{"formula": "H-precovered InN(0001), reaction site excepted", "case": "reaction H2O(g) + C2H5* → OH* + C2H6(g) (exchange with a surface group; the molecule's H atom bonds to the surface group's C atom, and the rest of the molecule stays on the surface) at a surface In atom, fractional H surface coverage 0.75, In-H at a neighbouring site, slab supercell with 1.30 nm² surface area per side", "xc": "r²SCAN+rVV10", "transition-state Bader charge of the reacting In atom [e]": 1.53, "transition-state Bader charge of the reacting C atom [e]": -0.41, "transition-state Bader charge of the reacting O atom [e]": -1.21, "transition-state Bader charge of the reacting H atom [e]": 0.45}
{"formula": "bare InAs(110)", "case": "reaction Ti(NMe2)4 → Ti(NMe2)3* + NMe2* (dissociative adsorption), 1.57 nm² cell", "xc": "r²SCAN+rVV10", "remark": "the saddle covers only a later part of the step", "transition-state Bader charge of the reacting In atom [e]": 1.01, "transition-state Bader charge of the reacting As atom [e]": -0.98, "transition-state Bader charge of the reacting Ti atom [e]": 1.98, "transition-state Bader charge of the reacting N atom [e]": -1.17}
{"formula": "bare bixbyite In2O3(111)", "case": "ligand transfer O* + CF4 → O-CF3* + F*, which hands F to a top In atom (originally bonded to 5 O), 1.78 nm² cell", "xc": "r²SCAN+rVV10", "transition-state Bader charge of the reacting In atom [e]": 1.99, "transition-state Bader charge of the reacting O atom [e]": -1.12, "transition-state Bader charge of the reacting C atom [e]": 2.34, "transition-state Bader charge of the reacting F atom [e]": -0.63}